MoRh$_6$Ga (space group No. 123); HSE06 hybrid DFT; average DOS within approximately ±0.2 eV of the Fermi level 0.403 states/eV per atom; polycrystalline shear modulus in the Voigt-Reuss-Hill approximation 149.8 GPa; VRH Young's modulus 380.7 GPa; c$_{11}$ 497.7 GPa; c$_{12}$ 121.0 GPa; c$_{13}$ 202.7 GPa
VPtSe2Te2 (space group #156); rev-vdW-DF2; mean atomic volume 23 A^3/atom